When the reaction Ru(CH2CHCH2)2(cod)(g) + 3/2 (CH3)3CNH2(g) → Ru(s) + 37/6 CH3CHCH2(g) + 3/2 HCN(g) (cod: 1,5-cyclooctadiene) is calculated with ωB97M(2) with measured sublimation enthalpies (remark: the same calculation in ωB97M-V missed its lab check), the reaction enthalpy at 298 K is 3.55 eV.